Computed values

When Sn-site Pb (Pb_Sn) in Ta-Sn compound Ta3Sn (P4/mmm) (1 of 8 replaced) is calculated with DFT-HSE06, the DOS within ~0.4 eV of E_F is 0.563 states/eV per atom.
We ran DFT-r2SCAN on Mo-site Zr (Zr_Mo) in Mo-Al compound MoAl5 (R-3c) (1 of 8 replaced) and found that its DOS within ~0.4 eV of E_F is 0.220 states/eV per atom.
We ran DFT-PBEsol on a neutral B interstitial in Pd3AuP8 (R-3) (24-atom cell) and found that its DOS within ~0.4 eV of E_F is 0.345 states/eV per atom.
When the lanthanum palladium tin germanide La2Pd6SnGe (C2/m) is calculated with DFT-r2SCAN, the DOS within ~0.4 eV of E_F is 0.478 states/eV per atom, the Hill-averaged shear modulus G_H is 29.43 GPa, the E_Hill is 79.76 GPa, the frequency of the highest optical mode at Γ in the computed cell is 280.4 1/cm, the mixing enthalpy with respect to Imma LaPd3Ge and Imma LaPd3Sn is -1.814 meV per atom and the Poisson's ratio from the Hill-averaged bulk and shear moduli is 0.355.